Q: What does PBE0-D3(BJ) give for the gas-phase reaction TiF(OH)3 → Ti(OH)3 + F?
A: The bond dissociation energy at 298 K (as an enthalpy) is 550.7 kJ mol⁻¹ and the entropy change of the reaction at 298 K and 1 bar is 141 J/(mol K).

Q: What does ωB97M-V//ωB97X-D3(BJ) give for gaseous ZnEt(OH) (name: ethyl(hydroxo)zinc) (remark: the ion is at best metastable)?
A: The Zn-centred 4s character of the orbital holding the additional electron in the structurally relaxed anion is 35 %, the C-centred 2p character of the orbital holding the additional electron in the structurally relaxed anion is 9 %, the O-centred 2p character of the orbital holding the additional electron in the structurally relaxed anion is 5 %, the C-centred 2s character of the orbital holding the additional electron in the structurally relaxed anion is 4 %, the fraction of the relaxed anion's excess-electron orbital outside the occupied free-atom shells is 43 % and the root-mean-square radius of the excess electron's orbital at the optimized anion geometry is 2.8 angstrom.